At the DFT (PBEsol) level, a sheet of Hf6Te5SeS6 shows an E_f of -1.22 eV per atom.

According to r2SCAN+rVV10, a (100) slab of Nb2Mo3 in C2/m (19.4 Å film) (remark: doubtful: it includes the strain energy of another functional's geometry) has a surface energy σ of 3.40 J m-2.